formula & symmetry & system & theory & remark & result \\
\hline
MgAg2MoSe4 & I-4 & - & AM05 & not the ground state & volume 25.7 Å³ per atom \\
tetragonal Zr$_{3}$V$_{2}$C$_{3}$N$_{2}$ & I4/mmm, tetragonal & - & MACE-MPA-0 (machine-learned potential) & without LO-TO splitting & maximum zone-center phonon frequency (no LO-TO splitting) 671 cm^-1 \\
Ru7Al & Fm-3m & +2.25% shear strain between [110] and [001] & PET-MAD-S 1.6 (machine-learned potential) & - & E$_{strained}$ − E$_{unstrained}$ 3.556 meV atom⁻¹; shear stress 3.706 GPa \\
CuGa2SiO6 & P-6m2 & - & r2SCAN+D3(BJ) & - & formation energy per atom -1.82 eV per atom \\